First-principles data

DD-r²SCAN run on InGaZnO4 [P2/m], Tc dopant on a Ga site, ordered cations, ground-state configuration in each charge state (remark: the supercell may bias an open shell's anisotropy; not checked against measurements) finished: biaxial strain coefficient of the formation energy, (001) plane, tensile strain positive, charge state q = 0 = -113 meV/%, slope of defect formation energy vs. axial tensile strain, uniaxial stress in the [100] direction, q = 0 = 2 meV/%
r2SCAN run on ferroelectric orthorhombic hafnium oxide, C_O–C_O center, lowest-energy structure taken separately for each charge (remark: the supercell may bias an open shell's anisotropy; not checked against measurements) finished: ∂E^f/∂ε_biax, (001) plane, tensile ε > 0, q = +1, EF = VBM = -331 meV/%, strain sensitivity of the charged-state formation energy at the VBM, q = +1, uniaxial tensile stress along [100], signed per unit tensile strain = -133 meV/%
HSE06 run on HZO [Pc, monoclinic], Pt_Hf center, ordered alloy, ground-state structure in each charge state (remark: the supercell may bias an open shell's anisotropy; not checked against measurements) finished: ∂E^f/∂ε_biax, (001) plane, tensile ε > 0, q = -1, EF = VBM = 22 meV/%, strain sensitivity of the charged-state formation energy at the VBM, q = -1, uniaxial tensile stress along [100], signed per unit tensile strain = 8 meV/%
r2SCAN run on beta-Ga2O3 [C2/m], interstitial H next to interstitial O, in its lowest form at each charge (remark: the pair may not be bound; the supercell may bias an open shell's anisotropy; not checked against measurements) finished: ∂E^f/∂ε_biax, (001) plane, tensile ε > 0, q = +2, EF = VBM = -178 meV/%, strain sensitivity of the charged-state formation energy at the VBM, q = +2, uniaxial tensile stress along [100], signed per unit tensile strain = -35 meV/%
DD-r²SCAN run on β-silicon nitride [P63/m, hexagonal], V_Si–O_i center, lowest-energy structure taken separately for each charge (remark: the supercell may bias an open shell's anisotropy; not checked against measurements) finished: ∂E^f/∂ε_biax, (001) plane, tensile ε > 0, q = -3, EF = VBM = -142 meV/%, strain sensitivity of the defect formation energy under [100] uniaxial tensile stress, signed minimum over orientations (q = -3, Fermi level at VBM) = -77 meV/%, upper limit over orientations of the formation energy vs. tensile strain slope, uniaxial stress along [100], charge -3, Fermi energy at the valence band edge = 1 meV/%
DD-r²SCAN run on monoclinic ZrO2 [P21/c], F on O's site next to N on O's site, in its lowest form at each charge (remark: the pair may not be bound; the supercell may bias an open shell's anisotropy; not checked against measurements) finished: ∂E^f/∂ε_biax, (001) plane, tensile ε > 0, q = +3, EF = VBM = -5 meV/%, strain sensitivity of the charged-state formation energy at the VBM, q = +3, uniaxial tensile stress along [100], signed per unit tensile strain = 44 meV/%
HSEsol run on MgO [Fm-3m], Li on Mg's site next to a vacancy of Mg, in its lowest form at each charge (remark: the supercell may bias an open shell's anisotropy; not checked against measurements) finished: minimum dE_f/dε over defect orientations for biaxial tensile strain in the (001) plane, q = -1, EF at the VBM = -31 meV/%, (dE_f/dε_∥)_max over orientations, (001) biaxial strain, tension positive, q = -1, EF = E_VBM = -20 meV/%, strain sensitivity of the defect formation energy under [110] uniaxial tensile stress, signed minimum over orientations (q = -1, Fermi level at VBM) = -18 meV/%, upper limit over orientations of the formation energy vs. tensile strain slope, uniaxial stress along [110], charge -1, Fermi energy at the valence band edge = -1 meV/%
r2SCAN run on c-indium oxide, vanadium atom occupying an In lattice site, lowest-energy structure taken separately for each charge (remark: the supercell may bias an open shell's anisotropy; not checked against measurements) finished: biaxial strain coefficient of the defect formation energy ((001) plane, tensile positive), lowest value over all orientations, charge state 0 = 72 meV/%, upper bound over defect orientations of the formation energy change per unit tensile biaxial strain in the (001) plane, defect charge 0 = 76 meV/%, dE_f/dε for uniaxial stress ∥ [110] (ε > 0 in tension, q = 0, min. over orientations) = 23 meV/%, highest slope of formation energy vs. tensile strain among defect orientations, uniaxial stress along [110], charge 0 = 26 meV/%